DFT results

[r2SCAN+rVV10] monoclinic trichlorosulfonium hexachloroantimonate (space group C2/m): mean Bader charge (Sb) = 2.36 e, mean Bader charge (S) = 0.97 e, mean Bader charge (Cl) = -0.37 e
[r²SCAN] monoclinic Ca₈In₂Sn intermetallic (space group C2/m): mean Bader charge (Ca) = 1.18 e, mean Bader charge (In) = -3.20 e, mean Bader charge (Sn) = -3.07 e